Calculated properties

Task: estimate the r2SCAN+rVV10 result for tetragonal Ga3 Sb4 Zn1 in I-42m.
Answer: ε′(633 nm) 12 and imaginary dielectric function ε2(633 nm) 5.7